formula, space group, case, theory, remark, result
Si3C, "P-4m2, #115", "(1 0 0) surface, top layer a half layer of SiC, then 2 Si", r²SCAN, -, outward displacement of the outermost Si atoms relative to the slab centre -0.44 Å; outward displacement of the outermost C atoms relative to the slab centre -0.49 Å
MgRu2O6, "P321, #150", "(10-10) surface, top layer O, then 2 O and MgRu", r²SCAN, -, azimuthally averaged tensile surface stress -0.2 N/m
Mg3V2O8, "R-3m, #166", Mo substitutional on vanadium, r²SCAN with HSE06 band edges, -, number of unpaired electrons in the +1 charge state 0.00; number of unpaired electrons in the 0 charge state 1
defect chalcopyrite ZnAl2Te4, -, N substitutional on Te, r²SCAN+rVV10 with HSE06 band edges, further charges may be stable, trap level E_t − E_v (-/0) 0.47 eV; trap depth E_c − E_t (-/0) 1.98 eV